First-principles data

full-Heusler Fe2NbAl; PBE; total magnetic moment per atom 0.00 μB/atom
Na2Li3B5O10 [P21/c]; r2SCAN; theoretical density 2.41 g/cm3; decomposition energy ΔE_d (compound minus competing phases) 27 meV/atom; cohesive energy of the solid 5.80 eV atom⁻¹
Ba3Sn2O5(OH)4 [C2/m]; r²SCAN+rVV10; theoretical density 6.15 g/cm3; cohesive energy of the solid 4.81 eV atom⁻¹
PrMgPb7 [F-43m]; r²SCAN+rVV10 (remark: 4f moments left out); total magnetic moment per atom 0.00 μB/atom